We ran DFT (r2SCAN) on a dilute Cu solute in RhIr7 (Fm-3m) and found that its Cu solution energy E$_{sol}$ is 0.34 eV, its dissolution energy of copper at saturation is 0.34 eV, its ΔV$_{rel}$(Cu) is -1.9 Å³ and its change in heat of solution ΔH$_{sol}$ on going from the elemental reference to saturation is 0.00 eV.
We ran DFT (r2SCAN) on a dilute solid solution of copper in AuCd-type MoIr and found that its Cu solution energy E$_{sol}$ is 0.51 eV, its dissolution energy of copper at saturation is 0.51 eV, its ΔV$_{rel}$(Cu) is -1.8 Å³ and its change in heat of solution ΔH$_{sol}$ on going from the elemental reference to saturation is 0.00 eV.
We ran DFT (r2SCAN) on a dilute solid solution of copper in tetragonal tungsten monoboride and found that its Cu solution energy E$_{sol}$ is 1.22 eV, its dissolution energy of copper at saturation is 1.22 eV, its ΔV$_{rel}$(Cu) is -1.8 Å³ and its change in heat of solution ΔH$_{sol}$ on going from the elemental reference to saturation is 0.00 eV.
We ran DFT (r2SCAN) on a dilute solid solution of copper in WRu$_3$ (P6$_3$/mmc) and found that its Cu solution energy E$_{sol}$ is 0.33 eV, its dissolution energy of copper at saturation is 0.33 eV, its ΔV$_{rel}$(Cu) is -1.6 Å³ and its change in heat of solution ΔH$_{sol}$ on going from the elemental reference to saturation is 0.00 eV.
When a dilute solid solution of copper in Co$_7$NiSi$_{16}$ (Fm-3m) is calculated with DFT-PBEsol, the Cu solution energy E$_{sol}$ is -0.34 eV, the dissolution energy of copper at saturation is -0.18 eV and the ΔV$_{rel}$(Cu) is 2.4 Å³.
We ran DFT (r2SCAN) on a dilute solid solution of copper in Nb$_2$Pt$_3$ (Immm) and found that its Cu solution energy E$_{sol}$ is 0.23 eV, its dissolution energy of copper at saturation is 0.34 eV, its ΔV$_{rel}$(Cu) is -2.6 Å³ and its change in heat of solution ΔH$_{sol}$ on going from the elemental reference to saturation is 0.11 eV.
We ran DFT (r2SCAN) on a dilute Cu solute in Ta2N (P-31m) and found that its Cu solution energy E$_{sol}$ is 2.14 eV, its dissolution energy of copper at saturation is 2.14 eV, its ΔV$_{rel}$(Cu) is -1.5 Å³ and its change in heat of solution ΔH$_{sol}$ on going from the elemental reference to saturation is 0.00 eV.
When a dilute solid solution of copper in TaNb$_2$W$_2$ (Cmcm) is calculated with DFT (r2SCAN), the Cu solution energy E$_{sol}$ is 0.51 eV, the dissolution energy of copper at saturation is 0.53 eV, the ΔV$_{rel}$(Cu) is -2.6 Å³ and the change in heat of solution ΔH$_{sol}$ on going from the elemental reference to saturation is 0.03 eV.
We ran DFT (r2SCAN) on a dilute solid solution of copper in Cu3Au-type TaIr$_3$ and found that its Cu solution energy E$_{sol}$ is 0.48 eV, its dissolution energy of copper at saturation is 0.48 eV, its ΔV$_{rel}$(Cu) is -1.6 Å³ and its change in heat of solution ΔH$_{sol}$ on going from the elemental reference to saturation is 0.00 eV.
We ran DFT (r2SCAN) on a dilute solid solution of copper in V$_2$FeB$_2$ (P4/mbm) and found that its Cu solution energy E$_{sol}$ is 0.83 eV, its dissolution energy of copper at saturation is 0.83 eV, its ΔV$_{rel}$(Cu) is 0.5 Å³ and its change in heat of solution ΔH$_{sol}$ on going from the elemental reference to saturation is 0.00 eV.
We ran DFT (r2SCAN) on a dilute solid solution of copper in Ir$_2$B (P6$_3$/mmc) and found that its Cu solution energy E$_{sol}$ is 0.26 eV, its dissolution energy of copper at saturation is 0.30 eV, its ΔV$_{rel}$(Cu) is -1.9 Å³ and its change in heat of solution ΔH$_{sol}$ on going from the elemental reference to saturation is 0.04 eV.
When a dilute solid solution of copper in Ti$_4$GaN$_2$ (Cmcm) is calculated with DFT (r2SCAN), the Cu solution energy E$_{sol}$ is 0.03 eV, the dissolution energy of copper at saturation is 0.03 eV, the ΔV$_{rel}$(Cu) is -2.5 Å³ and the change in heat of solution ΔH$_{sol}$ on going from the elemental reference to saturation is 0.00 eV.
We ran DFT (r2SCAN) on a dilute Cu solute in Ti2GeSi3 (Pmmn) and found that its Cu solution energy E$_{sol}$ is -0.18 eV, its dissolution energy of copper at saturation is -0.06 eV, its ΔV$_{rel}$(Cu) is -2.9 Å³ and its change in heat of solution ΔH$_{sol}$ on going from the elemental reference to saturation is 0.12 eV.
When a dilute Cu solute in FeCo6 (C2/m) is calculated with DFT (r2SCAN), the Cu solution energy E$_{sol}$ is 0.37 eV, the dissolution energy of copper at saturation is 0.37 eV, the ΔV$_{rel}$(Cu) is -0.2 Å³ and the change in heat of solution ΔH$_{sol}$ on going from the elemental reference to saturation is 0.00 eV.
When a dilute solid solution of copper in Hf$_3$Zr$_2$N$_4$ (C2/m) is calculated with DFT (r2SCAN), the Cu solution energy E$_{sol}$ is 1.90 eV, the dissolution energy of copper at saturation is 2.35 eV, the ΔV$_{rel}$(Cu) is 12.1 Å³ and the change in heat of solution ΔH$_{sol}$ on going from the elemental reference to saturation is 0.45 eV.
When a dilute solid solution of copper in MgZr$_5$N$_6$ (C2/m) is calculated with DFT (r2SCAN), the Cu solution energy E$_{sol}$ is 1.28 eV, the dissolution energy of copper at saturation is 1.28 eV, the ΔV$_{rel}$(Cu) is 1.7 Å³ and the change in heat of solution ΔH$_{sol}$ on going from the elemental reference to saturation is 0.00 eV.
We ran DFT (r2SCAN) on a dilute solid solution of copper in Hf$_3$Co$_8$Ga (R3m) and found that its Cu solution energy E$_{sol}$ is -0.38 eV, its dissolution energy of copper at saturation is -0.29 eV, its ΔV$_{rel}$(Cu) is -1.4 Å³ and its change in heat of solution ΔH$_{sol}$ on going from the elemental reference to saturation is 0.09 eV.
We ran DFT (r2SCAN) on a dilute solid solution of copper in Fe$_3$Co$_7$ (C2/m) and found that its Cu solution energy E$_{sol}$ is 0.29 eV, its dissolution energy of copper at saturation is 0.29 eV, its ΔV$_{rel}$(Cu) is -0.2 Å³ and its change in heat of solution ΔH$_{sol}$ on going from the elemental reference to saturation is 0.00 eV.
We ran DFT (r2SCAN) on a dilute solid solution of copper in LuAg$_4$ (I4/m) and found that its Cu solution energy E$_{sol}$ is 0.31 eV, its dissolution energy of copper at saturation is 0.44 eV, its ΔV$_{rel}$(Cu) is -5.1 Å³ and its change in heat of solution ΔH$_{sol}$ on going from the elemental reference to saturation is 0.13 eV.
When a dilute solid solution of copper in Ti$_3$B$_4$ (Immm) is calculated with DFT (r2SCAN), the Cu solution energy E$_{sol}$ is 1.95 eV, the dissolution energy of copper at saturation is 2.07 eV, the ΔV$_{rel}$(Cu) is 9.0 Å³ and the change in heat of solution ΔH$_{sol}$ on going from the elemental reference to saturation is 0.12 eV.
We ran DFT (r2SCAN) on a dilute Cu solute in Ti3GaC2 (P63/mmc) and found that its Cu solution energy E$_{sol}$ is 0.69 eV, its dissolution energy of copper at saturation is 0.72 eV, its ΔV$_{rel}$(Cu) is -0.5 Å³ and its change in heat of solution ΔH$_{sol}$ on going from the elemental reference to saturation is 0.03 eV.
When a dilute solid solution of copper in MoZn$_7$ (Fm-3m) is calculated with DFT (r2SCAN), the Cu solution energy E$_{sol}$ is -0.24 eV, the dissolution energy of copper at saturation is 0.14 eV, the ΔV$_{rel}$(Cu) is -3.4 Å³ and the change in heat of solution ΔH$_{sol}$ on going from the elemental reference to saturation is 0.38 eV.
When a dilute solid solution of copper in ZrFe$_3$ (P6$_3$/mmc) is calculated with DFT (r2SCAN), the Cu solution energy E$_{sol}$ is 0.25 eV, the dissolution energy of copper at saturation is 0.32 eV, the ΔV$_{rel}$(Cu) is 0.6 Å³ and the change in heat of solution ΔH$_{sol}$ on going from the elemental reference to saturation is 0.07 eV.
We ran DFT (r2SCAN) on a dilute solid solution of copper in Nb$_{13}$Pt$_3$ (Amm2) and found that its Cu solution energy E$_{sol}$ is 0.06 eV, its dissolution energy of copper at saturation is 0.06 eV, its ΔV$_{rel}$(Cu) is -2.0 Å³ and its change in heat of solution ΔH$_{sol}$ on going from the elemental reference to saturation is 0.00 eV.
We ran DFT (r2SCAN) on a dilute solid solution of copper in HfZr$_2$N (Cmc2$_1$) and found that its Cu solution energy E$_{sol}$ is 1.62 eV, its dissolution energy of copper at saturation is 2.19 eV, its ΔV$_{rel}$(Cu) is 11.2 Å³ and its change in heat of solution ΔH$_{sol}$ on going from the elemental reference to saturation is 0.57 eV.
When a dilute solid solution of copper in ordered W$_{0.875}$Mo$_{0.125}$ (R-3m) is calculated with DFT (r2SCAN), the Cu solution energy E$_{sol}$ is 1.41 eV, the dissolution energy of copper at saturation is 1.41 eV, the ΔV$_{rel}$(Cu) is -3.0 Å³ and the change in heat of solution ΔH$_{sol}$ on going from the elemental reference to saturation is 0.00 eV.
When a dilute solid solution of copper in Ag$_5$Au$_2$ (C2/c) is calculated with DFT (r2SCAN), the Cu solution energy E$_{sol}$ is 0.30 eV, the dissolution energy of copper at saturation is 0.30 eV, the ΔV$_{rel}$(Cu) is -5.3 Å³ and the E$_{bind}$(Cu–vac) is -0.02 eV.
When a dilute solid solution of copper in orthorhombic iridium monosilicide is calculated with DFT (r2SCAN), the Cu solution energy E$_{sol}$ is 0.00 eV, the dissolution energy of copper at saturation is 0.00 eV, the ΔV$_{rel}$(Cu) is -0.9 Å³ and the E$_{bind}$(Cu–vac) is -0.35 eV.
We ran DFT (r2SCAN) on a dilute solid solution of copper in W$_8$Cr (I4/mmm) and found that its Cu solution energy E$_{sol}$ is 1.12 eV, its dissolution energy of copper at saturation is 1.12 eV, its ΔV$_{rel}$(Cu) is 0.6 Å³ and its change in heat of solution ΔH$_{sol}$ on going from the elemental reference to saturation is 0.00 eV.
We ran DFT (r2SCAN) on a dilute solid solution of copper in Ti$_3$NbN$_4$ (Pm-3m) and found that its Cu solution energy E$_{sol}$ is 1.20 eV, its dissolution energy of copper at saturation is 1.20 eV, its ΔV$_{rel}$(Cu) is -1.9 Å³ and its change in heat of solution ΔH$_{sol}$ on going from the elemental reference to saturation is 0.00 eV.
We ran DFT (r2SCAN) on a dilute solid solution of copper in Fe$_3$Ir$_4$ (I4/mmm) and found that its Cu solution energy E$_{sol}$ is -0.11 eV, its dissolution energy of copper at saturation is -0.11 eV, its ΔV$_{rel}$(Cu) is -1.0 Å³ and its change in heat of solution ΔH$_{sol}$ on going from the elemental reference to saturation is 0.00 eV.
We ran DFT (r2SCAN) on a dilute solid solution of copper in Ta$_2$NbB$_2$ (P4/mbm) and found that its Cu solution energy E$_{sol}$ is 1.10 eV, its dissolution energy of copper at saturation is 1.13 eV, its ΔV$_{rel}$(Cu) is 7.7 Å³ and its change in heat of solution ΔH$_{sol}$ on going from the elemental reference to saturation is 0.03 eV.